When ordered CuGaSe₀.₅S₁.₅ (I4/mmm, No. 139) is calculated with GGA-PBE, the density of states within about 0.4 eV of the Fermi level is 0.377 states/eV per atom.
We ran LDA on the point defect C_N in α-lithium nitride ((0001)-oriented, in-plane biaxial strain of +1%, 1 of 8 sites doped) and found that its net spin moment of the cell is 1 μB and its largest spin moment on one atom is 0.572 μB.